hybrid DFT (HSE06) run on K2LiGaF6 (Fm-3m) finished: theoretical widest gap near the Fermi level = 9.027 eV, theoretical gap between filled and empty levels = 9.027 eV
DFT (r2SCAN) run on Cs2NaWF6 (Fm-3m), neutral fluorine vacancy defect, simulation box of 30 atoms finished: largest shift of a host atom = 0.651 Å
hybrid DFT (HSE06) run on NiCu2Al (I-4m2), (100) surface, 3.6 Å film finished: work function = 4.37 eV
r2SCAN+D3(BJ)-ATM run on NbSiC2(100) surface (Pmn21), 6.3 Å thick finished: ionization potential = 4.28 eV
PET-OMat-S (machine-learned potential) run on Ga5AlAsSb5 (P3m1), neutral Ga vacancy (site 2 of 5), 36-atom cell, from the pure elements finished: formation energy = 1.86 eV
DFT (r2SCAN) run on MgRhSb (F-43m), magnesium-site indium, 1 out of 8 finished: density of states within about 0.4 eV of the Fermi level = 0.554 states/eV per atom
DFT (r2SCAN) run on ZnTe (F-43m), (110) surface, 17.1 Å film finished: electron affinity = 3.35 eV [measured: ZnTe (F-43m): electron affinity 3.5 eV (approximate value)]
DFT (r2SCAN) run on ordered In0.75Al0.25Sb (P3m1) finished: theoretical band gap = 0.42 eV